r²SCAN predicts that substitutional Li on the Cu site in tetragonal Cu2LaO4Sb2Se2 (I4/mmm) (1/8 substitution) (remark: doubtful: it includes the strain energy of another functional's geometry) has a substitution energy E_sub of -1.46 eV.
PET-OMat-S (machine-learned potential) gives Al substituting for Ga (site 5 of 6) in InGa6P2As5 (Imm2) (1 in 12) a substitution energy E_sub of -0.35 eV.
r²SCAN gives substitutional P on the S site (site 1 of 4) in monoclinic CoGeLi2S4 (Pc) (1/16 substitution) a substitution energy E_sub of 2.33 eV.
GGA-PBEsol predicts that substitutional Ru on the Cr site in A15 Cr3Ir (1/24 substitution) has a substitution energy E_sub of 0.27 eV.
OFR2 gives substitutional Ni on the Zn site (8-fold site) in orthorhombic Ca-Zn compound Ca5Zn3 (Fmmm) (1/12 substitution) (remark: doubtful: it includes the strain energy of another functional's geometry) a substitution energy E_sub of 0.73 eV.
GGA-PBEsol gives substitutional Pd on the Ni site (4-fold site) in orthorhombic calcium nickel gallium silicide Ca2Ni3GaSi4 (C222) (1/9 substitution) (remark: doubtful: it relaxed to a cell whose proportions differ from the given one's by over 8%) a substitution energy E_sub of -0.62 eV.
GGA-PBEsol gives substitutional Sc on the Y site in orthorhombic perovskite GaO3Y (1/8 substitution) a substitution energy E_sub of 0.66 eV.
r²SCAN gives substitutional Hg on the Al site (site 4 of 5) in trigonal Al5As4InSb2 (P3m1) (1/20 substitution) a substitution energy E_sub of 1.11 eV.
PET-MAD-S 1.6 (machine-learned potential) predicts that Sn substituting for In (site 2 of 6) in In6NP4As (P3m1) (1 in 18) has a substitution energy E_sub of 0.72 eV.
r²SCAN+SOC gives Zr substituting for Sc (11-fold site) in Sc4Pt2Zn (R-3m) (1 in 16) a substitution energy E_sub of 0.61 eV.
r²SCAN predicts that substitutional Ge on the Sn site in trigonal Ca-Zn-Al-Sn compound Ca3ZnAl3Sn2 (P31m) (1/12 substitution) has a substitution energy E_sub of -0.15 eV.
DFT-LDA gives substitutional Nb on the Ta site (6-fold site) in monoclinic C5SiTa4Zr2 (Pm) (1/8 substitution) (remark: doubtful: it includes the strain energy of another functional's geometry) a substitution energy E_sub of 0.13 eV.
r²SCAN predicts that substitutional Zn on the In site (9-fold site) in trigonal Y-Pt-In compound Y3PtIn5 (P31m) (1/15 substitution) has a substitution energy E_sub of 0.15 eV.
r²SCAN gives Cl substituting for Se (next to 2 Hf and 1 Te) in a sheet of HfTeSe4 (1 in 24) (remark: doubtful) a substitution energy E_sub of -0.26 eV.
GGA-PBEsol gives substitutional Li on the Ga site in CGaTa2 MAX phase (1/8 substitution) a substitution energy E_sub of 1.31 eV.
optB88-vdW predicts that substitutional Pb on the Al site in rhombohedral scandium indium aluminum nitride ScIn2AlN4 (R3m) (1/4 substitution) (remark: doubtful: it includes the strain energy of another functional's geometry) has a substitution energy E_sub of 5.82 eV.
r²SCAN gives substitutional Ge on the Sb site in tetragonal AsIn4PSb2 (P-4m2) (1/8 substitution) a substitution energy E_sub of 0.86 eV.
r²SCAN gives substitutional O on the S site (site 1 of 2) in bowieite (Rh2S3) (1/24 substitution) a substitution energy E_sub of 0.23 eV.
r²SCAN gives substitutional Ni on the In site in wurtzite InP (P63mc) (1/18 substitution) (remark: doubtful) a substitution energy E_sub of 1.73 eV.
HSE predicts that O substituting for N (site 3 of 3) in Ga4Al2N5P (R3) (1 in 10) (remark: doubtful: it includes the strain energy of another functional's geometry) has a substitution energy E_sub of -0.65 eV.
mBEEF gives substitutional Au on the Ge site in rhombohedral As2GeTe4 (R-3m) (1/4 substitution) (remark: doubtful: it includes the strain energy of another functional's geometry) a substitution energy E_sub of 0.23 eV.
GGA-PBEsol gives substitutional Sc on the Hf site in hexagonal Hf-Pt-Ga compound HfPtGa (P-62c) (1/12 substitution) a substitution energy E_sub of -0.38 eV.
r²SCAN gives substitutional Ta on the Ti site in tetragonal Ti-Mo-Cu compound TiMoCu (P4/nmm) (1/8 substitution) a substitution energy E_sub of 0.46 eV.
r²SCAN+SOC predicts that substitutional Sn on the P site (site 1 of 5) in orthorhombic indium gallium phosphide In3Ga5P8 (Amm2) (1/16 substitution) (remark: doubtful) has a substitution energy E_sub of 2.01 eV.
r²SCAN predicts that substitutional P on the N site (site 3 of 6) in monoclinic scandium aluminum nitride ScAlN2 (Pm) (1/12 substitution) has a substitution energy E_sub of 4.45 eV.
optPBE-vdW gives substitutional As on the vanadium site in L12 Co3V (1/8 substitution) (remark: doubtful: it includes the strain energy of another functional's geometry) a substitution energy E_sub of 0.91 eV.
rVV10 predicts that substitutional I on the Se site (site 2 of 2) in hexagonal zirconium selenide ZrSe2 (P63/mmc) (1/24 substitution) has a substitution energy E_sub of -0.30 eV.
optB88-vdW gives substitutional Mn on the Cu site (site 1 of 3) in hexagonal Au-Cu-Sn compound AuCu6Sn5 (P-6m2) (1/18 substitution) (remark: doubtful: it includes the strain energy of another functional's geometry) a substitution energy E_sub of 0.36 eV.
r²SCAN gives substitutional Ti on the Sc site in cubic francium rubidium scandium fluoride Fr2RbScF6 (Fm-3m) (1/4 substitution) (remark: doubtful: the run may have ended in a false, metastable or unconverged electronic or spin state) a substitution energy E_sub of 2.68 eV.
r²SCAN predicts that substitutional Ni on the Ag site in cubic Ba-Sr-Pd-Ag compound BaSrPdAg (F-43m) (1/8 substitution) has a substitution energy E_sub of 1.01 eV.
N12 gives substitutional Ti on the Al site in delafossite AlCuO2 (R-3m) (1/16 substitution) (remark: doubtful: it includes the strain energy of another functional's geometry) a substitution energy E_sub of 1.39 eV.
DFT-LDA predicts that substitutional Sn on the As site (site 1 of 2) in triclinic As2Ga3In3P4 (P1) (1/6 substitution) (remark: doubtful: it includes the strain energy of another functional's geometry) has a substitution energy E_sub of 1.65 eV.